First-principles data

Crystal & Case & Method & Remark & Base-10 logarithm of the per-site forward rate constant in s⁻¹ at 200 °C and unit coverages & Base-10 logarithm of the per-site forward rate constant in s⁻¹ at 300 °C and unit coverages & Base-10 logarithm of the per-site forward rate constant in s⁻¹ at 400 °C and unit coverages & log10 of the reverse rate coefficient in s⁻¹ per surface site at 300 °C, for unit coverages of the reacting species \\
\hline
the reaction Ir(MeCp)(chd)* + O* → Ir(cyclo[C(CH2)CHCHCHCH])(chd)* + OH* on Ir(100) & chd: 1,3-cyclohexadiene & harmonic transition-state theory on optB88-vdW//rev-vdW-DF2 & the same calculation in rev-vdW-DF2 missed its lab check on barriers; an adsorbate's ring lies on the surface, and has nearly left its metal & 3.4 & 5.0 & 6.1 & -7.0 \\